First-principles data

Task: estimate the rev-vdW-DF2//r2SCAN+rVV10 result for the reaction H2S(g) → SH* + H* (dissociative adsorption) at the two atoms of one dimer (bare Si and bare Si) on clean Si(001)-2×1 (2.36 nm² cell) (remark: r2SCAN+rVV10 missed its lab check on barriers).
Answer: Ea from the adsorbed state 0.20 eV, saddle-point energy relative to the separated reactants -0.72 eV and Ea,rev 1.69 eV

Task: estimate the HSE06-D3(BJ)//r2SCAN+rVV10 result for the reaction Al-O-H* + HfCl4 → Al-O-HfCl3* + HCl (next cycle's ligand exchange; following O-H* + AlMe3 → O-AlMe2* + CH4 and then O-AlMe2* + H2O → O-AlMe(OH)* + CH4 and then O-AlMe(OH)* + H2O → O-Al(OH)2* + CH4; the grafted Al is bonded to one O and one OH of the surface) on α-cristobalite SiO2(101) with 4.9 single Si-OH groups per nm² (A = 1.63 nm² per surface cell) (remark: r2SCAN+rVV10 missed its lab check on barriers).
Answer: Ea from the adsorbed state 1.12 eV, saddle-point energy relative to the separated reactants -0.71 eV, reverse barrier from the adsorbed products 0.02 eV and overall reaction barrier, maximum energy rise from any state to a subsequent state, including product desorption 1.36 eV